Simulation summary

HSE06 hybrid DFT predicts that Ti4GaC2S (P-6m2) has a computed band gap of 0.00 eV.